crystal	case	functional	remark	log10 of the desorption rate constant in s⁻¹ at 200 °C	log10 of the desorption rate constant in s⁻¹ at 300 °C	log10 of the desorption rate constant in s⁻¹ at 400 °C
Al(CH₃)F₂ adsorbed on the Mo(110) surface	-	detailed balance with unit sticking on rev-vdW-DF2	this method missed its lab check on binding energies; some starts fell apart, so it may be short-lived	-1.5	1.7	3.9
MoI3 adsorbed on Mo/Si-terminated tetragonal MoSi2(110)	-	detailed balance with unit sticking on rev-vdW-DF2	this method missed its lab check on binding energies	-42.2	-31.6	-24.2
Ru(tmm)(CO)3 adsorbed on Ru(10-15)	tmm: trimethylenemethane	detailed balance with unit sticking on RPBE//rev-vdW-DF2	the same calculation in rev-vdW-DF2 missed its lab check on binding energies	-5.4	-1.2	1.7
SiCl2 adsorbed on Si-terminated C54-TiSi2(111)	-	detailed balance with unit sticking on r²SCAN+rVV10//rev-vdW-DF2	the same calculation in rev-vdW-DF2 missed its lab check on binding energies	-6.0	-2.1	0.7
CH3NC(CH3)NCH2 adsorbed on Sc/Si-terminated ScSi(010) (axes c < a < b)	-	detailed balance with unit sticking on RPBE//rev-vdW-DF2	the same calculation in rev-vdW-DF2 missed its lab check on binding energies; the program warned about an electronic state	-4.1	-0.1	2.6
NH₃ adsorbed on the Cu(111) surface	-	detailed balance with unit sticking on optB88-vdW//rev-vdW-DF2	the same calculation in rev-vdW-DF2 missed its lab check on binding energies	8.6	9.6	10.4
Ir(MeCp)(chd) adsorbed on Ir(211)	chd: 1,3-cyclohexadiene	detailed balance with unit sticking on optB88-vdW//rev-vdW-DF2	the same calculation in rev-vdW-DF2 missed its lab check on binding energies; some starts fell apart, so it may be short-lived	-31.6	-22.7	-16.4
CH3OH adsorbed on Mo/N-terminated β-Mo2N(001)	-	detailed balance with unit sticking on r²SCAN+rVV10//rev-vdW-DF2	the same calculation in rev-vdW-DF2 missed its lab check on binding energies	5.2	7.1	8.3
MeCpH adsorbed on Rh(211)	MeCpH: 1-methylcyclopentadiene	detailed balance with unit sticking on RPBE//rev-vdW-DF2	the same calculation in rev-vdW-DF2 missed its lab check on binding energies	4.0	6.5	8.2
SiI₂/Mo₅Si₃(110) (Si-terminated)	-	detailed balance with unit sticking on optB88-vdW//rev-vdW-DF2	the same calculation in rev-vdW-DF2 missed its lab check on binding energies	-11.6	-6.6	-3.1
N₂ adsorbate on γ-phase TiAl(110) with Al termination	-	detailed balance with unit sticking on optB88-vdW//rev-vdW-DF2	the same calculation in rev-vdW-DF2 missed its lab check on binding energies	3.4	5.7	7.3
SiH₄/CoSi₂(111) (Si-terminated)	-	detailed balance with unit sticking on rev-vdW-DF2	this method missed its lab check on binding energies; an adsorbed state has a lower form, perhaps behind a barrier	11.8	12.0	12.1
Al/Co-terminated CoAl(110) with adsorbed HCN	-	detailed balance with unit sticking on r²SCAN+rVV10//rev-vdW-DF2	the same calculation in rev-vdW-DF2 missed its lab check on binding energies; the slab's lower magnetic state isn't used	-10.8	-5.9	-2.6
SiH₄ adsorbed on the W(110) surface	-	detailed balance with unit sticking on RPBE//rev-vdW-DF2	the same calculation in rev-vdW-DF2 missed its lab check on binding energies	-6.2	-2.3	0.4
Al(C₂H₅)Br₂/Al₃Ti(110) (Al-terminated)	-	detailed balance with unit sticking on RPBE//rev-vdW-DF2	the same calculation in rev-vdW-DF2 missed its lab check on binding energies; some starts fell apart, so it may be short-lived	8.6	10.2	11.2
SiH₃Cl adsorbed on Ru/Si-terminated CsCl-type RuSi(110)	-	detailed balance with unit sticking on optB88-vdW//rev-vdW-DF2	the same calculation in rev-vdW-DF2 missed its lab check on binding energies; some starts fell apart, so it may be short-lived	0.9	3.6	5.4